| formula | space group | case | theory | remark | result |
|---|---|---|---|---|---|
| Re substituting for Mo at the Σ5 (310)[001] symmetric tilt grain boundary in bcc Mo | - | GB coverage: 1 Re/(0.31 nm²), loading: tension along the GB normal, T: 0 K, lateral lattice: fixed, bicrystal: 52 sites, min. width: 5.2 Å, GB spacing: 13 Å | RPBE | not checked against measurements; usually a few % past an instability | theoretical tensile strength (peak normal stress) 24.5 GPa |
| 3C-silicon carbide | F-43m, cubic | C_i defect, 3C polytype, charge 0, spin 1, about D2d symmetry, nucleus: Si with 4 C at 1.88 to 1.90 Å, 3.46 Å from the atom with the most spin, mean of 8 alike | HSE06 | the isotropic part lacks core polarization | isotropic hyperfine interaction with the ²⁹Si nucleus -1.38 MHz; anisotropic ²⁹Si hyperfine constant b (A∥ = a + 2b) -0.32 MHz |
| m-HfO2(-111) chlorinated to 9.2 Cl per nm² | - | ligand transfer Cl* + Hhfac → hfac* + HCl, which hands hfac to a top Hf atom (originally bonded to 4 O and 3 Cl), 1.31 nm² slab cell | ωB97M-V//r2SCAN+rVV10 | r2SCAN+rVV10 missed its lab check on barriers; a lower path may exist; includes the strain of a crowded layer; the saddle may be that of another motion | ΔE‡ relative to the adsorbed state 1.43 eV; energy of the TS referenced to the separated reactants 0.84 eV; overall energy barrier, desorption included (largest energy rise from any state to any later state) 1.43 eV |
| amorphous SiO2 with 4.1 OH per nm² | - | (diethylamino)trimethylsilane adsorbed, 1.45 nm² cell | transition-state theory on HSE06-D3(BJ)//r2SCAN+rVV10 | not checked against measurements; one patch of a glass that a learned potential made; the slab has a lower form | k_B T² d ln k_des/dT for molecular desorption at 250 °C 1.03 eV; decadic logarithm of the molecular desorption rate constant in s⁻¹ at 150 °C 6.6; decadic logarithm of the molecular desorption rate constant in s⁻¹ at 250 °C 8.9; decadic logarithm of the molecular desorption rate constant in s⁻¹ at 350 °C 10.5; decadic logarithm of the molecular desorption rate constant in s⁻¹ at 450 °C 11.6 |
| adsorbate-free Ta(110) surface | - | ordered monolayer of the thiol C8H18S (R-SH → RS* + ½ H2, R = octyl), 5.21 molecules/nm², 2 per cell | rev-vdW-DF2 | this kind of calculation missed its lab check; such tilts were far too large | mean chain tilt from the substrate normal 29.5 deg |
| [Ta(C2H2O3)(OH)3(H2O)] (solvent: water) | - | octahedral, singlet, ligand bound by 1 alcohol O and 1 carboxyl O; ligand, in any protonation state: glycolate | B3LYP-D4/C-PCM with 12 explicit outer waters | - | mean bond length from Ta to the ligand's alcohol O 1.984 Å; ⟨r(Ta–O_carboxyl)⟩ 2.110 Å; ⟨r(Ta–O_OH)⟩ 1.922 Å; d_avg(Ta–OH₂) 2.298 Å; number of solute–outer water hydrogen bonds with the solute as donor 5; hydrogen-bond number N_HB (donor: outer waters, acceptor: solute) 5 |
| wurtzite GaN with 50% Sc on the cation sublattice | - | (0001) film, -1% biaxial strain, one Ga24Sc24N48 SQS | r2SCAN | not checked against measurements | a 3.350 Å; c-axis lattice parameter 5.214 Å |
| dissociation of adsorbed CH3N into CH3* and N* on Si-terminated C54 TiSi2(111) | - | - | harmonic transition-state theory on r2SCAN+rVV10//rev-vdW-DF2 | the same calculation in rev-vdW-DF2 missed its lab check on barriers | log10 of the forward rate constant in s⁻¹ at 200 °C -2.8; log10 of the forward rate constant in s⁻¹ at 300 °C 0.1; log10 of the forward rate constant in s⁻¹ at 400 °C 2.2 |